Computed values

otherwise H-covered Si(110), band of the Si-H stretch of SiH bonded to three Si (2 modes per cell) at the reacting site after the step SiH3Cl(g) → SiH3* + Cl* (at two bonded surface atoms (bare Si and bare Si)), 1.3 nm² cell by rev-vdW-DF2 (remark: not checked against measurements; the product may have lower forms) -> integrated IR absorption intensity per cell, polarised along the surface normal 12 km/mol
(101) surface of α-cristobalite SiO₂ with 4.9 Q³ silanols/nm², band of the antisymmetric In-C stretch of CH3 bonded to In (one mode per cell) at the reacting site after the step O-H* + InMe3 → O-InMe2* + CH4, supercell cross-section 1.6 nm² by GGA-PBEsol (remark: not checked against measurements; the product may have lower forms) -> integrated IR absorption intensity per cell, polarised along the surface normal 0.0 km/mol
bare ruthenium (0001) substrate, band of the skeletal bend at CH bonded to two C and Ru (mixed with the skeletal bend at C bonded to two C and N; 2 modes per cell) at the reacting site after the step aniline → NHPh* + H* (aniline dissociates at a bond to H), supercell cross-section 1.0 nm² by r2SCAN+rVV10 (remark: not checked against measurements; the product may have lower forms) -> integrated IR absorption intensity per cell, polarised along the surface normal 0.4 km/mol
β-Si3N4(0001) with 6.0 NH2 and 6.0 NH per nm², band of the antisymmetric Si-N stretch of NH bonded to two Si (one mode per cell) at the reacting site after the step N-H* + SiMe3Cl → N-SiMe3* + HCl, 1.5 nm² cell by rev-vdW-DF2 (remark: not checked against measurements; the product may have lower forms) -> integrated IR absorption intensity per cell, polarised along the surface normal 120 km/mol